Simulation summary

Q: What does DFT-r2SCAN give for orthorhombic Y3Ge5 (axes a < c < b)?
A: The unit-cell edge length a is 5.771 angstrom, the unit cell dimension b is 17.350 angstrom and the c is 13.754 angstrom.

Q: What does PBEsol (partly with r2SCAN force constants) + T-matrix and Boltzmann transport give for substitutional Bi (Bi_Ge) in diamond-cubic Ge (Fd-3m, no. 227) (charge +1, no free-carrier scattering, 1e20 defects/cm³, 300 K, relaxation-time approximation) (remark: the same calculation in r2SCAN missed its lab check on dopants that give free carriers; the host's gap nearly or wholly closes in this functional)?
A: The frequency below which phonons carry 50% of the heat is 0.94 THz and the phonon mean free path ℓ at which the normalised accumulated κ is 50% is 630 nm.

Q: What does rev-vdW-DF2 give for Cu-substituted Al3Sc(111) (one Al replaced in the terminating Al/Sc plane)?
A: The perpendicular height of copper measured from the outermost atoms of the clean surface is -0.49 angstrom, the off-site displacement of Cu is 0.52 angstrom, the nearest-neighbor Cu–Al distance is 2.59 angstrom, the nearest-neighbor Cu–Sc distance is 2.79 angstrom, the Bader charge on Cu is -1.02 e and the maximal displacement magnitude among host atoms is 0.10 angstrom.

Q: What does harmonic transition-state theory on optB88-vdW//rev-vdW-DF2 give for the ligand dissociation step Al(N(CH3)2)(CH3)_ads → Al(N(CH3)2)_ads + CH3_ads on the Al-terminated Al3Ti(110) slab (remark: the same calculation in rev-vdW-DF2 missed its lab check on barriers)?
A: The 200 °C forward rate constant, log10(k/s⁻¹) is -0.1, the 300 °C forward rate constant, log10(k/s⁻¹) is 2.2, the 400 °C forward rate constant, log10(k/s⁻¹) is 3.7 and the log₁₀(k_−1/s⁻¹), reverse step, per site with θ = 1 for each reacting adsorbate, T = 300 °C is 10.1.

Task: estimate the PBE0-D3(BJ)//ωB97X-D3(BJ) result for the gas-phase dissociation Ir(iPr-amd)(CO) → Ir(CO) + iPr-amd (iPr-amd: N,N'-diisopropylacetamidinato) (remark: not checked against measurements).
Answer: bond dissociation energy (BDE) at 0 K 3.65 eV

Q: What does r2SCAN+rVV10 give for a single Pd adatom on graphene?
A: The shortest distance to an C atom at the transition state of the lowest-barrier hop is 2.07 angstrom, the height h at the TS of the most favorable hop, above the top atom of the clean surface is 2.17 angstrom, the net atomic charge from Bader analysis at the saddle of the easiest hop is 0.19 e and the adatom spin moment magnitude (Hirshfeld) at the lowest-barrier hopping saddle point is 0.00 μ_B.

Task: estimate the DFT-PBEsol result for F on Ir's site in IrAl (Pm-3m) (remark: not checked against measurements; may not be converged with the cell's size).
Answer: relative formation energy of F (most stable site = 0) under extreme Ir-rich conditions, at which a native defect forms at no energy cost 0.00 eV, relative formation energy of F (most stable site = 0) under extreme Al-rich conditions, at which a native defect forms at no energy cost 0.00 eV and formation energy relative to the most stable F site, at the midpoint of the chemical potential range 0.00 eV

Q: What does r2SCAN+rVV10 on rescaled rev-vdW-DF2 geometries give for outward oxygen transport at the (110)-oriented copper surface (1.8 O atoms/nm², from its most stable site 2.15 to 4.3 Å deep to that up to 2.15 Å deep)?
A: The overall activation barrier E_a (not ZPE-corrected) is 0.45 eV.

Q: What does optB88-vdW//rev-vdW-DF2 give for Al(Me-amd)Cl2 adsorbed on Al/Rh-terminated RhAl(110) (Me-amd: N,N'-dimethylacetamidinate) (remark: the same calculation in rev-vdW-DF2 missed its lab check on binding energies)?
A: The ΔG_ads (harmonic approximation, 200 °C, 10 Pa) is -0.22 eV, the ΔG_ads (harmonic approximation, 300 °C, 10 Pa) is 0.12 eV and the ΔG_ads (harmonic approximation, 400 °C, 10 Pa) is 0.45 eV.

Task: estimate the r2SCAN-D4//ωB97X-D3(BJ) result for gaseous SiHBrI2 (name: bromodiiodosilane) (remark: not checked against measurements).
Answer: IE_ad (rearranged cation structure) 9.16 eV, electron affinity at the fixed neutral geometry 0.27 eV, adiabatic electron affinity 1.56 eV and E(neutral) − E(anion) at the anion's equilibrium geometry 2.67 eV

Task: estimate the HSE06 on r2SCAN geometries result for Si on As's site at the As core of the 90° Shockley partial in GaAs (F-43m, no. 216) (Burgers vector 1/6⟨112⟩, line along ⟨110⟩, glide plane (111), core structure: glide set, with the double-period reconstruction, one defect per 16.0 Å of line) (remark: the same calculation in r2SCAN missed its lab check in Si; includes the potential of a charged line, which depends on the cell).
Answer: E_b to the dislocation (E_b > 0 attractive), E_F − E_VBM = 0.25 eV 0.94 eV and E_b to the dislocation (E_b > 0 attractive), E_F − E_VBM = 1.11 eV 0.94 eV

Task: estimate the scalar-relativistic r2SCAN result for an isolated system of one neutral rhodium atom and one neutral mercury atom (lowest electronic state found, spin-unrestricted).
Answer: S² expectation value at an internuclear distance of 1.5 Å 0.77, S² expectation value at an internuclear distance of 1.6 Å 0.76, S² expectation value at an internuclear distance of 1.8 Å 0.75, S² expectation value at an internuclear distance of 2 Å 0.75, S² expectation value at an internuclear distance of 2.2 Å 0.93 and S² expectation value at an internuclear distance of 2.4 Å 1.10

Q: What does PBEsol ΔSCF on r2SCAN+rVV10 geometries give for a surface Mo atom (bonded to 10 Mo, and to 2 F of the adsorbate; 0.1 Å above the adsorbate-free surface's top heavy atom) beside reacted F2 (split into 2 × F (on Mo)) on uncovered (110) face of molybdenum (coverage 0.89 per nm²) (remark: its lab check passed, but had no case like this; other products may be lower)?
A: The Mo 3d5/2 binding energy (referenced to the Fermi level, calibrated to one measured line) is 228.01 eV and the Mo 3d5/2 CLS relative to the substrate component is 0.12 eV.

Task: estimate the transition-state theory on rev-vdW-DF2//r2SCAN+rVV10 result for H2O adsorbed on a full inhibitor layer of acetic acid (bound by AcOH + OH* → C2H3O2* + H2O; 4.1 per nm²) on OH-terminated amorphous TiO2 (4.1 OH nm⁻²) (1.46 nm² cell, gas at 10 Pa) (remark: r2SCAN+rVV10 missed its lab check on layers' densities and losses; includes a rearrangement of the surface; one patch of a glass that a learned potential made).
Answer: lg θ_eq for molecular adsorption at 250 °C, with no reactions considered -6.7

Task: estimate the ωB97X-D3(BJ) result for the gas-phase insertion AlF3 + SiH2 → Al(SiH2F)F2.
Answer: first reactant's reacting Al–F bond length 1.64 angstrom, Mayer's bond order for the reacting aluminum-fluorine bond in the first-listed reactant 1.15 and Hirshfeld atomic charge on aluminum in reactant 1 0.86 e

Task: estimate the DFT (LDA) result for wurtzite GaN with Be on 12.5% of the cation sites and Hf on 12.5% of the cation sites (stress-free, one quasi-random Ga36Be6Hf6N48 cell, single domain) (remark: the same calculation in r2SCAN+rVV10 missed its lab check).
Answer: 33 component of the piezoelectric strain tensor d 10.3 pm/V, 31 component of the piezoelectric strain tensor d -4.2 pm/V, 15 component of the piezoelectric strain tensor d -2.9 pm/V and d33,f piezo coefficient of a clamped thin film (c-axis direction) 6.71 pm/V

Q: What does rev-vdW-DF2 give for an ordered monolayer of the thiol C4H10S (R-SH → RS* + H*, R = butyl, H* on a surface anion) on bare monoclinic WO3(001) (1.84 molecules per nm², 1 per cell) (remark: this kind of calculation missed its lab check; such tilts were far too large; protons moved, so the layer isn't quite the equation's product)?
A: The chain tilt θ_t away from the perpendicular to the surface is 80 deg.

Task: estimate the PBEsol ΔSCF on r2SCAN+rVV10 geometries result for an O atom (in CO2; bonded to C) of reacted CO2 (inserted into a surface Si-O bond) on amorphous SiO2 with 4.1 OH per nm² (coverage 0.69 per nm²) (remark: not checked against measurements; one small patch, and a learned potential made the glass; the surface is metastable, as it has a lower form; other products may be lower).
Answer: O 1s BE shift (reference: O attached to C in CO2 vapor) -3.05 eV

Q: What does DFT-r2SCAN give for an O atom (bonded to 2 In and 1 Zn; 3.56 Å from the defect) at interstitial H (charge -1; as a hydroxyl; nearest metals Ga at 2.4 Å, Ga at 2.5 Å, Zn at 2.5 Å, Zn at 2.7 Å and In at 2.9 Å) in low-density amorphous structure of InGaZnO4 at 5.53 grams per cubic centimetre (remark: such values missed their lab check; a learned potential made the glass; metals trap two of the electrons, and in HSE06 such forms are almost never as stable as charge +1; includes a lasting rearrangement of the glass)?
A: The ¹⁷O QCC (C_Q) is 4.79 MHz and the asymmetry η_Q of the quadrupole coupling tensor is 0.35.

Q: What does DFT-r2SCAN give for interstitial C paired with interstitial H (C_i–H_i) in Si-I (charge -1, C1 symmetry, local vibrational mode: the 4th highest of 6)?
A: The ¹²C→¹³C isotope shift of the harmonic frequency for the defect's C atom is -23.5 cm^-1.

Task: estimate the BEEF-vdW on rescaled rev-vdW-DF2 geometries result for Si in place of one Mo atom 4.6 Å below the Mo/Si-terminated tetragonal MoSi2(110) surface (remark: the same calculation in rev-vdW-DF2 missed its lab check on pure metals).
Answer: Si_Mo defect formation energy with chemical potentials from solid Si and solid Mo 4.61 eV

Q: What does LAK on r2SCAN geometries give for an In atom (bonded to 5 O at 2.06 to 2.27 Å) in amorphous In-Ga-O with In:Ga = 1:1 (defect-free, quenched sample 4) (remark: such values missed their lab check, which had only other elements; a learned potential made the glass; the sign means little, as η is near 1)?
A: The C_Q(¹¹⁵In) is 133 MHz.

Task: estimate the HSE06+rVV10 on r2SCAN+rVV10 geometries result for single Na atom on free-standing pristine h-BN monolayer (remark: not checked against measurements).
Answer: through-plane migration barrier across the sheet from the landing site 9.73 eV

Q: What does ωB97M(2)//PBE0-D3(BJ) give for the gas-phase reaction Mo(CO)5(OH2) → Mo(CO)4(OH2) + CO (remark: this method missed its lab check)?
A: The bond dissociation enthalpy at 298 K is 141.3 kJ/mol.